DFT results

Q: What does MACE-MPA-0+D3(BJ) (machine-learned potential) give for Ruddlesden–Popper Ba3Sn2O7?
A: The shear modulus (Hill average) is 63.82 GPa, the Young's modulus (Hill average) is 162.2 GPa, the Poisson's ratio (Hill average) is 0.271, the longitudinal speed of sound in a polycrystal is 5.502 km/s, the transverse speed of sound in a polycrystal is 3.085 km/s and the elastic Debye temperature is 408.1 K.